First-principles data

compound; symmetry; system; method; directional harmonic mean hole mass ⟨1/mh*⟩⁻¹ [m_0]
ZrGeSi2O8; P3m1; on the lattice of TiGeSi2O8; r2SCAN+rVV10; 2.092